First-principles data

## CsLiBa$_2$La$_4$NF$_{15}$ (Cmmm, #65)
r2SCAN+rVV10 results
density ρ: 5.48 g/cm³
energy relative to competing phases: 26 meV/atom
atomization energy per atom: 5.73 eV atom⁻¹